DFT results

Calculations on the In-Sn-Pb compound In2SnPb in #22 with DFT (r2SCAN) yield a D(E) averaged from about 0.4 eV below to about 0.4 eV above EF of 0.485 states/eV per atom and an enthalpy of mixing ΔH_mix from the I41/amd end members InSn and InPb of 4.324 meV/atom.

Calculations on Li3Ga3SSe5 in #8 with rVV10 yield a D(E) averaged from about 0.4 eV below to about 0.4 eV above EF of 0.478 states/eV per atom.

Calculations on MgMo2O4 in Fd-3m with MS-PBEl yield a D(E) averaged from about 0.4 eV below to about 0.4 eV above EF of 0.481 states/eV per atom.

Calculations on PdPtAu2Cu2In2 in #21 with GAM yield a D(E) averaged from about 0.4 eV below to about 0.4 eV above EF of 0.361 states/eV per atom.

Calculations on the bismuth tin phosphide Bi2Sn3P6 in #160 with DFT (LDA) yield a D(E) averaged from about 0.4 eV below to about 0.4 eV above EF of 0.278 states/eV per atom.

Calculations on the V-Ni-Pd compound V4NiPd in #10 with hybrid DFT (HSE06) yield a D(E) averaged from about 0.4 eV below to about 0.4 eV above EF of 0.720 states/eV per atom.

Calculations on HfZr2As4 in I-42d with DFT-PBEsol yield a D(E) averaged from about 0.4 eV below to about 0.4 eV above EF of 0.248 states/eV per atom, a Hill shear modulus of 70.60 GPa, a polycrystalline Young's modulus (Hill) of 178.9 GPa, a maximum phonon frequency at Γ (simulation cell) of 232.4 cm-1, an enthalpy of mixing ΔH_mix from the I-43d end members Hf3As4 and Zr3As4 of -0.653 meV/atom and a Poisson's ratio (Hill) of 0.267.

Calculations on the niobium titanium tin sulfide Nb2TiSnS8 in #2 with rev-vdW-DF2 yield a D(E) averaged from about 0.4 eV below to about 0.4 eV above EF of 0.420 states/eV per atom.

Calculations on LaGdY2Bi2 in C2/m with HISS yield a D(E) averaged from about 0.4 eV below to about 0.4 eV above EF of 0.569 states/eV per atom, a spin polarization near EF of 8.48 %, a largest local magnetic moment (spin contribution) of 7.721 μ_B and an enthalpy of mixing ΔH_mix from the I4/mmm end members LaYBi and GdYBi of 18.25 meV/atom.

Calculations on the barium gold antimonide BaAuSb in #109 with DFT (r2SCAN) yield a D(E) averaged from about 0.4 eV below to about 0.4 eV above EF of 0.200 states/eV per atom.

Calculations on the Nb-V-W compound NbV3W2 in #156 with TPSS yield a D(E) averaged from about 0.4 eV below to about 0.4 eV above EF of 1.151 states/eV per atom.

With TPSS, we obtain for Au2Ge2BiSb in #6 a D(E) averaged from about 0.4 eV below to about 0.4 eV above EF of 0.461 states/eV per atom.

Calculations on Cd3HgSb4As4 in #160 with hybrid DFT (HSE06) yield a D(E) averaged from about 0.4 eV below to about 0.4 eV above EF of 0.340 states/eV per atom.

Calculations on ReSeS in P2/m with DFT (LDA) yield a D(E) averaged from about 0.4 eV below to about 0.4 eV above EF of 0.363 states/eV per atom.

With GFN1-xTB (tight binding), we obtain for WS2 in R-3m a D(E) averaged from about 0.4 eV below to about 0.4 eV above EF of 0.386 states/eV per atom and a maximum phonon frequency at Γ (simulation cell) of 398.4 cm-1.

With TM, we obtain for SrCu3S2O2 in Amm2 a D(E) averaged from about 0.4 eV below to about 0.4 eV above EF of 0.334 states/eV per atom.